monoclinic BaRhF₅ [C2/c]; r2SCAN shifted to the HSE06 gap; refractive index at long wavelengths: 1.60; electronic permittivity: 2.55; refractive index at 589 nm: 1.63; birefringence at long wavelengths: 0.106; birefringence at 589 nm: 0.165; Abbe number: 17
Re2O7 [P212121]; r2SCAN+rVV10 shifted to the HSE06 gap; refractive index at long wavelengths: 2.19; electronic permittivity: 4.78; refractive index at 589 nm: 2.27; birefringence at long wavelengths: 0.095; birefringence at 589 nm: 0.109; Abbe number: 20
orthorhombic Pb₂TiO₄ [Pnma]; r2SCAN shifted to the HSE06 gap; refractive index at long wavelengths: 2.19; electronic permittivity: 4.80; refractive index at 589 nm: 2.28; birefringence at long wavelengths: 0.072; birefringence at 589 nm: 0.081; Abbe number: 19
orthorhombic CsMoO₂Cl₃ [Imma]; r2SCAN+rVV10 shifted to the HSE06 gap; refractive index at long wavelengths: 1.86; electronic permittivity: 3.45; refractive index at 589 nm: 1.92; birefringence at long wavelengths: 0.099; birefringence at 589 nm: 0.116; Abbe number: 17